{"formula": "Hf4MgN5", "sg": "I4/m", "case": "(001) facet", "xc": "DFT (r2SCAN)", "remark": "on (001), O next to Hf, H to N", "energy of H2O's fragments side by side in r2SCAN [eV]": -0.98}
{"formula": "ZnNa3Sb3", "sg": "C2/m", "case": "(20-1) facet", "xc": "DFT (r2SCAN)", "remark": "on (20−1), O next to Na and Zn, H to Sb", "energy of H2O's fragments side by side in r2SCAN [eV]": -0.22}
{"formula": "Ti8C3N2", "sg": "R-3m", "case": "(01-12) facet", "xc": "DFT (r2SCAN)", "remark": "on the Ti2C side of (01−12), next to Ti", "energy of H2O's fragments side by side in r2SCAN [eV]": -3.52}
{"formula": "Al2Ni5Fe", "sg": "Pbam", "case": "(041) facet", "xc": "DFT (r2SCAN)", "remark": "on (041), O next to Al, Fe and Ni, H to Ni", "energy of H2O's fragments side by side in r2SCAN [eV]": -1.79}
{"formula": "B19 PdTi", "case": "(001) facet", "xc": "DFT (r2SCAN)", "remark": "on (001), O next to Ti, H to Pd and Ti", "energy of H2O's fragments side by side in r2SCAN [eV]": -2.37}
{"formula": "Zr5HfN6", "sg": "C2/m", "case": "(131) facet", "xc": "DFT (r2SCAN)", "remark": "on (131), O next to Zr, H to N", "energy of H2O's fragments side by side in r2SCAN [eV]": -1.00}
{"formula": "MoTaN", "sg": "P4/nmm", "case": "(001) facet", "xc": "DFT (r2SCAN)", "remark": "on (001), O next to Ta, H to N", "energy of H2O's fragments side by side in r2SCAN [eV]": -0.41}
{"formula": "Hf4C3N", "sg": "R-3m", "case": "(01-18) facet", "xc": "DFT (r2SCAN)", "remark": "on (01−18), O next to Hf, H to C", "energy of H2O's fragments side by side in r2SCAN [eV]": -1.54}
{"formula": "Ta2Mo3", "sg": "I4/mmm", "case": "(110) surface", "xc": "DFT (r2SCAN)", "remark": "on (110), next to Mo and Ta", "energy of H2O's fragments side by side in r2SCAN [eV]": -2.86}
{"formula": "NiMoTi3", "sg": "Cmcm", "case": "(010) facet", "xc": "DFT (r2SCAN)", "remark": "on (010), next to Ti", "energy of H2O's fragments side by side in r2SCAN [eV]": -3.21}
{"formula": "Hf5Sn3B", "sg": "P63/mcm", "case": "(10-10) surface", "xc": "DFT (r2SCAN)", "remark": "on (10−10), O next to Hf, H to Sn", "energy of H2O's fragments side by side in r2SCAN [eV]": -1.55}
{"formula": "B2 CuPd", "sg": "Pm-3m", "case": "(110) facet", "xc": "DFT (r2SCAN)", "remark": "on (110), next to Cu and Pd", "energy of H2O's fragments side by side in r2SCAN [eV]": -0.19}
{"formula": "Hf2TiSi2", "sg": "P4/mbm", "case": "(001) surface", "xc": "DFT (r2SCAN)", "remark": "on the Hf side of (001), next to Hf", "energy of H2O's fragments side by side in r2SCAN [eV]": -3.88}
{"formula": "Mn5B3", "sg": "I4/mcm", "case": "(110) facet", "xc": "DFT (r2SCAN)", "remark": "on the B side of (110), O next to Mn, H to B and Mn", "energy of H2O's fragments side by side in r2SCAN [eV]": -0.89}
{"formula": "Cu3Au-type Ni3Mn", "case": "(111) facet", "xc": "DFT (r2SCAN)", "remark": "on (111), O next to Mn, H to Ni", "energy of H2O's fragments side by side in r2SCAN [eV]": -0.67}
{"formula": "BaPdIn2Ge", "sg": "I4mm", "case": "(112) surface", "xc": "DFT (r2SCAN)", "remark": "on the Pd side of (112), O next to Ba and In, H to Pd", "energy of H2O's fragments side by side in r2SCAN [eV]": -0.85}
{"formula": "Sn3NiHf5", "sg": "P6_3/mcm", "case": "(10-10) facet", "xc": "DFT (r2SCAN)", "remark": "on (10−10), next to Hf", "energy of H2O's fragments side by side in r2SCAN [eV]": -3.27}
{"formula": "Ag2Te2S", "sg": "C2/m", "case": "(001) facet", "xc": "DFT (r2SCAN)", "remark": "on (001), O next to Te, H to S", "energy of H2O's fragments side by side in r2SCAN [eV]": 0.75}
{"formula": "PtNi3Si4", "sg": "P2_1/m", "case": "(012) facet", "xc": "DFT (r2SCAN)", "remark": "on (012), O next to Si, H to Ni and Pt", "energy of H2O's fragments side by side in r2SCAN [eV]": -1.46}
{"formula": "HfTaC2", "sg": "R-3m", "case": "(10-14) surface", "xc": "DFT (r2SCAN)", "remark": "on (10−14), O next to Hf, H to C", "energy of H2O's fragments side by side in r2SCAN [eV]": -1.03}
{"formula": "Al5Ir3La2", "sg": "Ibam", "case": "(010) facet", "xc": "DFT (r2SCAN)", "remark": "on (010), O next to Al and La, H to Ir", "energy of H2O's fragments side by side in r2SCAN [eV]": -2.38}
{"formula": "ErUTe4", "sg": "Imm2", "case": "(011) surface", "xc": "DFT (r2SCAN)", "remark": "on the second side of (011), O next to U, H to Te and U", "energy of H2O's fragments side by side in r2SCAN [eV]": -0.09}
{"formula": "Hf7N8", "sg": "P-1", "case": "(212) facet", "xc": "DFT (r2SCAN)", "remark": "on (212), O next to Hf, H to N", "energy of H2O's fragments side by side in r2SCAN [eV]": -1.62}
{"formula": "BiInBa", "sg": "Pnma", "case": "(101) facet", "xc": "DFT (r2SCAN)", "remark": "on (101), O next to Ba, H to In", "energy of H2O's fragments side by side in r2SCAN [eV]": -1.37}